Calculations on monoclinic Ga<sub>2</sub>Ni<sub>5</sub>Pt<sub>2</sub> (space group C2/m) with OFR2 (remark: doubtful: it includes the strain energy of another functional's geometry) yield a formation energy of -0.3 eV per atom. With DFT-LDA, we obtain for tetragonal CaCoMoO<sub>6</sub>Sr (space group I-4) a density of states within about 0.4 eV of the Fermi level of 0.341 states/eV per atom, a spin polarisation near the Fermi level of -81.19 % and a largest spin moment on one atom of 2.486 μB. With r2SCAN meta-GGA, we obtain for the point defect V<sub>Fe</sub><sup>0</sup> (next to 8 Co) in tetragonal Co<sub>4</sub>Fe<sub>5</sub>Ni (space group P4/m) (30 atoms per supercell, pure elements as reference) (remark: doubtful: it includes the strain energy of another functional's geometry) a formation energy of 1.9 eV. With r²SCAN+D3(BJ), we obtain for a neutral Ga vacancy (site 1 of 3) in Ba4Ga3Ge (space group Pmm2) (32-atom cell, from the pure elements) a formation energy of 1.3 eV. With r2SCAN meta-GGA, we obtain for the point defect Ga<sub>Mg</sub> (6-fold site) in orthorhombic Mg<sub>2</sub>O<sub>4</sub>Si (space group Cmc2<sub>1</sub>) (site fraction 1/12) a net spin moment of the cell of 1 μB and a largest spin moment on one atom of 0.239 μB. With r2SCAN meta-GGA, we obtain for tetragonal Br<sub>5</sub>Fr<sub>4</sub>Tl (space group I4) a lattice constant a of 11.51 Å, a lattice constant c of 7.397 Å, a density of 5.069 g/cm³, a mean distance to the nearest neighbour of 3.454 Å and a shortest distance between two atoms of 3.123 Å. With r2SCAN meta-GGA, we obtain for trigonal CMoN2Nb2 (space group No. 156) a density of states within about 0.4 eV of the Fermi level of 0.203 states/eV per atom. With HSE06 hybrid DFT, we obtain for Se substituting for S (site 1 of 2) in SrB2S4 (space group P2/m) (1 in 16) a lattice constant a of 5.206 Å, a lattice constant b of 10.30 Å, a lattice constant c of 10.35 Å, a mean distance from the doped site to its 2 nearest neighbours of 2.069 Å and a change in volume per atom of 1.055 %. With optPBE-vdW, we obtain for Hf2CrIr (space group P4/mmm) a volume of 17 Å³ per atom. With HSE06 hybrid DFT, we obtain for the point defect O<sub>i</sub><sup>0</sup> in trigonal CsIO<sub>6</sub>Ti (space group P312) (cell size N<sub>atoms</sub> = 27) a calculated widest gap near the Fermi level of 3.504 eV and a calculated gap between filled and empty levels of 3.504 eV. With BEEF-vdW, we obtain for the point defect Sr<sub>Ba</sub><sup>0</sup> in tetragonal Ag<sub>2</sub>Ba<sub>2</sub>Sr (space group P4/mbm) (cell size N<sub>atoms</sub> = 30) a density of states within about 0.4 eV of the Fermi level of 0.789 states/eV per atom. With DFT (PBEsol), we obtain for a (010)-oriented orthorhombic Cu<sub>5</sub>Sc<sub>6</sub>Zn surface (space group Cmmm) (13.7 Å thick) a work function of 3.6 eV. Calculations on the (001) surface of YCu4P2 (space group P42/mnm) (9.4 Å film) with DFT (PBEsol) yield a work function of 4.1 eV. With PET-OMat-S (machine-learned potential), we obtain for the point defect Sr<sub>Hf</sub><sup>0</sup> in tetragonal Ba<sub>2</sub>Hf<sub>2</sub>O<sub>7</sub>Sr (space group I4/mmm) (24 atoms per supercell, pure elements as reference) a formation energy of 9.5 eV. With r2SCAN meta-GGA, we obtain for the point defect In<sub>Zn</sub> in tetragonal RuSc<sub>2</sub>Zn<sub>2</sub> (space group I4/mmm) (site fraction 1/10) a density of states within about 0.4 eV of the Fermi level of 0.381 states/eV per atom. With DFT (PBEsol), we obtain for the point defect Zr<sub>Pb</sub> in rock-salt PbSe (space group Fm-3m) (site fraction 1/16) (remark: doubtful: the moment doesn't fit the electron count, so bands are partly filled on this k-mesh) a net spin moment of the cell of 0.750 μB and a largest spin moment on one atom of 0.092 μB. With r2SCAN meta-GGA, we obtain for a (110)-oriented tetragonal Ru<sub>2</sub>Y<sub>3</sub>Zn surface (space group P4/mmm) (9.6 Å thick) (remark: doubtful) a density of states within about 0.2 eV of the Fermi level of 0.751 states/eV per atom. Calculations on Mn6InGa3Al2 (space group Cm) with r2SCAN meta-GGA yield a density of 6.695 g/cm³, a mean distance to the nearest neighbour of 2.681 Å, a lattice constant a of 7.871 Å, a lattice constant b of 7.607 Å, a lattice constant c of 6.180 Å and a β of the conventional cell of 108.5 °. Calculations on a (010)-oriented orthorhombic C<sub>2</sub>HfTa<sub>2</sub> surface (space group Immm) (6.5 Å thick) with HSE06 hybrid DFT yield a density of states within about 0.2 eV of the Fermi level of 0.289 states/eV per atom. Calculations on AgTeCl2F4 (space group I4/mmm) with r2SCAN meta-GGA yield a density of states within about 0.4 eV of the Fermi level of 0.159 states/eV per atom. With DFT-LDA, we obtain for the point defect Bi<sub>i</sub><sup>0</sup> in tetragonal As<sub>4</sub>BiLa<sub>5</sub> (space group I4/mmm) (30 atoms per supercell, pure elements as reference) (remark: doubtful: it includes the strain energy of another functional's geometry) a formation energy of 2.0 eV. Calculations on the (11-20) surface of InAl3PAs3 (space group P3m1) (8.1 Å film) with r2SCAN meta-GGA yield an ionization potential of 5.6 eV. With r2SCAN meta-GGA, we obtain for the (10-11) surface of Pd2NiSn4 (space group R-3m) (14.4 Å film) a calculated band gap of 0.0 eV. With DFT-LDA, we obtain for a (11-20)-oriented hexagonal MoN<sub>2</sub>Zn surface (space group P6<sub>3</sub>/mmc) (7.2 Å thick) a work function of 4.4 eV.